DFT results

- Bi2Ge2Se5 [P-3m1], orbitals: Bi Ge Se: r²SCAN+rVV10 proportion of selenium p states at the bottom of the conduction band of a free-standing single layer 3 %